PET-OMAD-S (machine-learned potential) gives intermetallic Zr3MoRu2 in P4/mmm a lowest q = 0 optical phonon frequency ν_opt (minus sign if imaginary) of 76.22 cm-1.

WC predicts that Cd4LaY in F-43m has a formation enthalpy of -0.33 eV per atom.